Computed values

Crystal, Space group, System, Method, Calculated band gap [eV], observed
orthorhombic TeO2, P2_12_12_1, -, mTASK, 4.12, TeO2 (P41212): optical gap 3.5 eV
rhombohedral BiInO3, R-3, pressurized to 2 GPa, r2SCANh, 2.87, -
rhombohedral ordered PbSe0.75Te0.25, R3m, -, DFT-PBEsol, 0.44, -
B19 IrW, -, -0.75% equibiaxial strain in (010), DFT (LDA), 0.00, -
orthorhombic Co4Zr3Ge4, Immm, -, DFT-r2SCAN, 0.00, -
monoclinic W5Ti3, C2, -, DFT-HSE06, 0.00, -
L11 CuPt, -, +1.5% equibiaxial strain in (11-20), HSE03, 0.00, -
CrSi2-type TaGe2, -, applied [0001]–[1-100] shear of +2.25%, DFT-r2SCAN, 0.00, "unstrained TaGe2 (C40, P6222): band gap 0 eV (a metal, no gap)"
rhombohedral Pb8Si7C, R3m, with the lattice vectors of Sn8Si7C, DFT-HSE06, 0.00, -
cubic In2LiPd, Fm-3m, -, HSE12s, 0.00, -
CrIrTe, Cmcm, -, HSE12, 0.00, -
tetragonal ZnNiRhHf, I-4m2, -, DFT-HSE06, 0.00, -
tetragonal PdMn2Zr3, P4/mmm, -, DFT-PBEsol, 0.00, -
monoclinic Ge3Si6C, Cm, -, DFT-HSE06, 0.58, -
hexagonal TiW5N6, P-6m2, -, DFT-HSE06, 0.00, -
tetragonal B2NP, P-4m2, pressurized to 4 GPa, GFN1-xTB (tight binding), 2.49, -
rhombohedral TaSc3Lu3O12, R3, -, DFT-HSE06, 0.00, -
cubic ZrCa6Se8, Fm-3m, -0.75% equibiaxial strain in (001), DFT-HSE06, 2.54, -
LiHgBr3, C2/m, "+1% biaxial strain in the (001) plane, other dimensions held", sX-LDA, 2.73, -
tetragonal Ba2GeTe2F2, P-4m2, -, DFT-HSE06, 1.16, -
monoclinic PtScMg, P2_1/m, -, DFT-HSE06, 0.00, -
orthorhombic ordered In0.2Ga0.2Al0.6P, Imm2, -, HISS, 2.53, -
tetragonal InAuAgY3, I4/mmm, -, HSEsol, 0.00, -
tetragonal RuTi2Nb, P4/mmm, -, WC, 0.00, -